Simulation summary

t-ZrO$_2$:Ba (P42/nmc) with 3.12% Ba on the cation sublattice and 1.56% charge-compensating V_O on the O sublattice, lattice-matched to the polar phase's (001) plane under +1% biaxial strain, own minimum-energy orientation, cation disorder from a single Zr$_{31}$BaO$_{63}$ SQS | r²SCAN+rVV10 (remark: the tetragonal cell is distorted, and is tetragonal only on average) | mean Bader charge of Ba 1.54 e | mean Bader charge of Zr 2.69 e | mean Bader charge of O -1.35 e